With r²SCAN+rVV10, we obtain for a free-standing (101) film of 7 cation layers cut from polar orthorhombic (Pca21) HfO2 (polar axis c, bare) (remark: not checked against measurements; it may have no barrier to the lower form; only metastable) a mean cation–anion bond length in cation layer 7 (numbered from the positively polarized face) of 2.063 Å. Calculations on a freestanding Hf0.5Zr0.5O2 membrane with (210) faces and 7 cation layers, derived from the antipolar orthorhombic Pbca polymorph (orientation given in the axes of a 10.0 × 5.2 × 5.1 Å cell, Hf planes alternating with Zr planes, both faces clean) with r²SCAN+rVV10 (remark: not checked against measurements) yield an average bond length in cation layer 7 from the surface with the higher vacuum level of 2.069 Å. Calculations on an unsupported 12-cation-layer (011) slab cleaved from ferroelectric o-ZrO2 (Pca21) (bare slab, polar direction along c, face labels follow the polarization of the bulk-truncated structure) with r²SCAN+rVV10 (remark: not checked against measurements; the film left that phase as it relaxed, and what it became depends on the search) yield a mean cation–anion bond length in cation layer 7 (numbered from the positively polarized face) of 2.131 Å, a mean cation–anion bond length in cation layer 8 (numbered from the positively polarized face) of 2.128 Å, a mean cation–anion bond length in cation layer 9 (numbered from the positively polarized face) of 2.135 Å, a mean cation–anion bond length in cation layer 10 (numbered from the positively polarized face) of 2.123 Å, a mean cation–anion bond length in cation layer 11 (numbered from the positively polarized face) of 2.145 Å and a mean cation–anion bond length in cation layer 12 (numbered from the positively polarized face) of 2.117 Å.